crystal, space group, case, theory, remark, E_surf [J m⁻²]
(110)-oriented AcSCl surface, F-43m, 22.1 Å film, PBEsol, -, 0.50
(110)-oriented Bi2Ge2O7 surface, C2/m, 5.7 Å film, LDA, doubtful: it includes the strain energy of another functional's geometry, 0.85
(001)-oriented CoNi2Al2 surface, I4/mmm, 7.2 Å film, PBEsol, -, 2.55
(101)-oriented MoCr4 surface, I4/m, 10.6 Å film, r2SCAN+rVV10, doubtful: it includes the strain energy of another functional's geometry, 3.82